Simulation summary

Ti6Al2O, (0001) film, about 9 Å thick (on the ordered crystal's own axes), with Hf for the outermost Ti / DFT-PBEsol / density of states within about 0.2 eV of the Fermi energy: 1.105 states/eV per atom
VWAsP (Pmn21) / DFT-PBEsol / density of states within about 0.2 eV of the Fermi energy: 0.606 states/eV per atom / Voigt–Reuss–Hill shear modulus: 110.8 GPa / polycrystalline Young's modulus (Hill): 278.6 GPa / Hill-averaged Poisson ratio: 0.258 / vL (polycrystal): 5.904 km/s / aggregate shear-wave velocity VS: 3.374 km/s
MgScZr2, slab model of the (110) surface, thickness of about 9 Å, with substitution of the outermost Mg by Cd / vdW-DF2 / density of states within about 0.2 eV of the Fermi energy: 1.373 states/eV per atom
hexagonal NiSn3 (P6_3/m), (0001)-oriented surface, 7.9 Å thick film / DFT-PBEsol (remark: doubtful) / density of states within about 0.2 eV of the Fermi energy: 0.562 states/eV per atom
paramontroseite VO2 (Pnma), (100) surface, 4.6 Å film / DFT-PBEsol / density of states within about 0.2 eV of the Fermi energy: 0.399 states/eV per atom / spin polarization ratio near the Fermi energy: 97.83 % / largest local spin magnetic moment μ_spin: 0.830 μ_B
Sc2Au3Ag, (110) film, about 12 Å thick, with Cu for the outermost Ag / DFT (r2SCAN) / density of states within about 0.2 eV of the Fermi energy: 0.529 states/eV per atom
tetragonal YIr2P2 (P4/nmm), (100)-oriented surface, 8.2 Å thick film / hybrid DFT (HSE06) / density of states within about 0.2 eV of the Fermi energy: 0.228 states/eV per atom
BaPb3 (R-3m), (0001) surface, 5.7 Å film / optB88-vdW / density of states within about 0.2 eV of the Fermi energy: 0.521 states/eV per atom
tetragonal MnAgAl2 (P4/mmm), (110)-oriented surface, 9.8 Å thick film / MS-B86bl (remark: doubtful) / density of states within about 0.2 eV of the Fermi energy: 0.466 states/eV per atom / spin polarization ratio near the Fermi energy: -13.31 %
SrY4In5 (P4/mmm), (110) surface, 10.6 Å film / DFT-PBEsol / density of states within about 0.2 eV of the Fermi energy: 0.676 states/eV per atom
hexagonal Au2SnBi (P-6m2), (11-20)-oriented surface, 8.9 Å thick film / hybrid DFT (HSE06) / density of states within about 0.2 eV of the Fermi energy: 0.335 states/eV per atom
IrAl3 (Cmcm), (010) surface, 9.5 Å film / DFT (LDA) / density of states within about 0.2 eV of the Fermi energy: 0.480 states/eV per atom
ScAlGe (Cmcm), (100) surface, 3.9 Å film / hybrid DFT (HSE06) / density of states within about 0.2 eV of the Fermi energy: 0.321 states/eV per atom
tetragonal TaCu5 (P4/mmm) / r2SCAN+SOC / density of states within about 0.2 eV of the Fermi energy: 0.499 states/eV per atom
tetragonal CaPd4P2 (P4_2/mnm), (001)-oriented surface, 5.5 Å thick film / hybrid DFT (HSE06) (remark: doubtful) / density of states within about 0.2 eV of the Fermi energy: 0.570 states/eV per atom
Ba2AuCu, slab model of the (11-20) surface, thickness ≈ 9 Å / vdW-DF-cx / density of states within about 0.2 eV of the Fermi energy: 0.505 states/eV per atom